DFT results

The Si-Si pair (Si_Al–Si_Al) in θ-Al2O3 [C2/m] (charge state 0, Cs symmetry) was studied in r²SCAN, where its mean Si–O bond length over 2 bonds for the other of the two Si atoms in the defect equals 1.750 Å, its mean separation of one of the defect's two silicon atoms from 2 neighbouring oxygen atoms equals 1.751 Å and its total magnetic moment (spin contribution) equals 0 μB.